Within PBEsol ΔSCF on r2SCAN+rVV10 geometries, a surface Hf atom (bonded to 4 O, and to 2 Cl of the adsorbate; 0.8 Å below the adsorbate-free surface's top heavy atom) beside intact adsorbed BCl3 on pristine (001) facet of m-HfO₂ (coverage 0.95 per nm²) (remark: its lab check passed, but had no case like this; the surface is metastable, as it has a lower form; at best metastable, as a reacted form is lower; a bond of the surface opens; less sure for a transition metal in a compound) is found to have a hafnium 4f7/2 core-electron binding energy shift (ΔCEBE) from the same level in the substrate of 0.31 eV.